amorphous SiO2 with a surface OH density of 4.1 nm⁻², gain peak (mostly the bend of OH bonded to Si) in the infrared difference spectrum (after less before, reacting groups only, field normal to the surface, 20 cm-1 line width) of the step O-H* + SiMe3(OMe) → O-SiMe2(OMe)* + CH4, cell covering 1.5 square nanometres
functional: r²SCAN+rVV10
remark: not checked against measurements; one small patch, and a learned potential made the glass; the product may have lower forms
gain in integrated IR intensity per cell, taken as that of one line of matching height: 55 km/mol